DFT results

HSE06 ΔSCF on r2SCAN geometries run on amorphous indium gallium zinc oxide with an atomic ratio of In:Ga:Zn = 2:1:3, O atom (neighbours Ga at 1.84 Å (which has 4 O), In at 2.01 Å (4 O), In at 2.31 Å (6 O)), defect-free, melt-quenched sample 6 (remark: not checked against measurements; a learned potential made the glass) finished: E_B(O 1s) − ⟨E_B(O 1s, defect-free film)⟩ = 0.14 eV
HSE06 ΔSCF on r2SCAN+rVV10 geometries run on hexagonal La2O3(0001) hydroxylated to 10.0 OH groups/nm², surface O atom (bonded to 5 La; 3.3 Å below the adsorbate-free surface's top heavy atom) beside the adsorbed product of the step O-H* + AlMe3 → O-AlMe2* + CH4, surface coverage 0.83 nm⁻² (remark: its lab check passed, but had no case like this; one of several forms of this termination; the surface is metastable, as it has a lower form; the substrate's O line converged slowly; the product may have lower forms; a little less sure, as it converged slowly) finished: ΔE_B(O 1s) relative to the substrate line = -0.48 eV